DFT-PBEsol run on Ca2CdPSb (Cmc21) finished: formation energy = -0.87 eV/atom